Computed values

When KBSi2O6 (P212121) (at 1.5 GPa) is calculated with r2SCAN, the d_max from K to its first coordination shell is 2.645 angstrom and the volume strain ε_V is -2.318 %.